α-cristobalite SiO2(101) with 4.9 single silanols per nm², reaction O-ZnMe* + NH3 → O-Zn(NH2)* + CH4 (co-reactant's ligand exchange; following O-H* + ZnMe2 → O-ZnMe* + CH4; the grafted Zn is bonded to one O of the surface), 1.63 nm² cell
functional: rev-vdW-DF2//r2SCAN+rVV10
remark: r2SCAN+rVV10 missed its lab check on barriers
ΔE‡ relative to the adsorbed reactants: 1.00 eV
transition-state energy relative to the separated reactants: 0.18 eV
barrier for the reverse step from an intermediate: 1.31 eV
overall energy barrier including desorption (largest rise from any state to a subsequent one): 1.00 eV

tetragonal SrTiO3 (#140), oxygen vacancy neighboring an aluminum substitutional on titanium, charge +2, spin 1/2, on the O site with 4 Sr and 2 Ti at a mean 2.49 Å, about C1 symmetry, nucleus: Al with 5 O at 1.78 to 1.85 Å, part of the defect, 1.84 Å from the atom with the most spin
functional: r2SCAN on HSE06 geometries
remark: some of the distortion may be the host's own
²⁷Al CQ: 5.18 MHz
spin-up minus spin-down electron count in the atom's Voronoi cell: -0.013 electrons

elementary step MoCl3* → MoCl2* + Cl* on the Si-terminated (110) surface of Mo3Si at a preadsorbed Si coverage of 17.7 nm⁻², surface cell area 1.35 nm²
functional: harmonic transition-state theory on rev-vdW-DF2
remark: this method missed its lab check on clean surfaces' barriers; the surface itself rearranges; an adsorbed state may be short-lived; the search may have missed a lower arrangement of the layer
log10 of the forward rate constant in s⁻¹ at 200 °C: 10.9
log10 of the forward rate constant in s⁻¹ at 300 °C: 11.2
log10 of the forward rate constant in s⁻¹ at 400 °C: 11.4
common logarithm of the rate constant of the back reaction in s⁻¹ per site, at 300 °C and unit coverages: 4.8

the aqueous cleavage of the Si-N bond of Si(NH2)(OH)2-NHSiH3 (a cluster model of silicon nitride) by HF2⁻ with NH4⁺, 3 further explicit waters, etchant at 1 mol/L, its parts already together, associative path
functional: ωB97M-V/C-PCM//B3LYP-D4
remark: this method missed its lab check
Gibbs free energy of the reactant complex relative to the separated reactants at 25 °C: 4.9 kJ/mol
Gibbs free energy change at 25 °C from the separated reactants to transition state 1 (Si-F bond-forming step): 33.2 kJ/mol
Gibbs free energy of the first intermediate (adduct) relative to the separated reactants at 25 °C: -29.6 kJ/mol
Gibbs free energy of the second transition state (H transfer) relative to the separated reactants at 25 °C: 28.6 kJ/mol
Gibbs energy ΔG of the 2nd intermediate (addition complex) relative to the infinitely separated reactants at 25 °C: 0.1 kJ/mol
ΔG(separated reactants → H-transfer TS3) at 25 °C: 18.6 kJ/mol

reaction Ir(hfac)(CO)2* → Ir(CO)2* + hfac* on Ir(111) precovered with 5.6 NH per nm², 1.61 nm² cell, hfac: hexafluoroacetylacetonate
functional: harmonic transition-state theory on optB88-vdW//rev-vdW-DF2
remark: the same calculation in rev-vdW-DF2 missed its lab check on clean surfaces' barriers; the layer rearranges into a lower form than its reference; the layer has a lower arrangement that the search missed; the barrier may be too high, as the path starts above the reactants' lowest state; counts from the reactant's rearranged layer; the top may be too high, as its layer is in a higher form than the reactant's; the search may have missed a lower arrangement of the layer; may be too fast, as any rise to the separated fragments isn't counted
log10 of the forward rate constant in s⁻¹ at 200 °C: -5.6
log10 of the forward rate constant in s⁻¹ at 300 °C: -2.5
log10 of the forward rate constant in s⁻¹ at 400 °C: -0.3

indium gallium oxide (amorphous, 3 In per 1 Ga), O atom (bonded to 2 In and 1 Ga at 1.91 to 2.10 Å), non-defective cell, melt-quench realization 5
functional: LAK on r2SCAN geometries
remark: such values missed their lab check; a learned potential made the glass
¹⁷O quadrupolar coupling constant C_Q: 4.24 MHz

reaction Ru(C6H6)(chd)(g) + AlH(CH3)2(g) → RuAl(s) + 2 C6H6(g) + 1/2 H2(g) + 2 CH4(g), chd: 1,3-cyclohexadiene
functional: ωB97M-V with measured sublimation enthalpies and rev-vdW-DF2's formation energy of the solid
remark: this method missed its lab check
ΔrH(298 K): -4.20 eV

Co (#194), uniaxial tension along [0001] superimposed on a constant hydrostatic pressure of 4 GPa, other stress components relaxed, stress and strain relative to the hydrostatic state
functional: RPBE
true tensile stress at 1% strain: 3.47 GPa
true tensile stress at 2.5% strain: 8.17 GPa
true tensile stress at 5% strain: 15.1 GPa
true tensile stress at 7.5% strain: 20.8 GPa
true tensile stress at 10% strain: 25.5 GPa